DFT results

Calculations on K2NiFeO4 (I-4) with the learned potential PET-OMATPES, at its own relaxed structure and not DFT's yield a volume V after geometry optimisation with a machine-learned force field of 14.64 Å3/atom, a ML-potential energy of formation for structures optimised with the same potential of -1.490 eV atom⁻¹ and an energy relative to competing phases from a machine-learning potential at its own optimized geometries of 48 meV per atom.